Calculated properties

Within r2SCAN on HSE06 geometries, a defect pair of carbon at the silicon position and copper at an interstitial site (C_Si–Cu_i) in α-quartz SiO2 (charge +2, spin 1/2, about C1 symmetry, nucleus: O with 2 Si at 1.65 to 1.68 Å and 1 Cu at 2.14 Å, 2.14 Å from the atom with the most spin) is found to have a ¹⁷O quadrupole coupling constant of 4.59 MHz and a spin density integrated over the atom's Voronoi cell of 0.081 electrons.
Within r2SCAN on HSE06 geometries, La on Al's site in alpha-Al2O3 (R-3c) (charge +1, spin 1/2, about C1 symmetry, nucleus: O with 3 Al at 1.86 to 1.95 Å, 1 O at 2.08 Å and 1 La at 2.22 Å, 2.08 Å from the atom with the most spin) is found to have a ¹⁷O quadrupole coupling constant of -4.94 MHz and a spin density integrated over the atom's Voronoi cell of 0.353 electrons.
Within DD-PBE0 on HSE06 geometries, Al on Hf's site next to interstitial F in monoclinic HfO2 (P21/c) (charge -1, spin 1/2, about C1 symmetry, nucleus: O with 3 Hf at 2.06 to 2.13 Å, 2.49 Å from the atom with the most spin) (remark: this charge is never the stable one; the sign means little, as η is near 1) is found to have a ¹⁷O quadrupole coupling constant of -1.04 MHz.
Within r2SCAN on HSE06 geometries, tungsten at the titanium position (WTi) in rutile TiO2 (charge +1, spin 1/2, about D2h symmetry, nucleus: O with 1 W at 1.92 Å and 2 Ti at 2.05 Å, 1.92 Å from the atom with the most spin, mean of 2 alike) is found to have a ¹⁷O quadrupole coupling constant of 1.15 MHz and a spin density integrated over the atom's Voronoi cell of -0.006 electrons.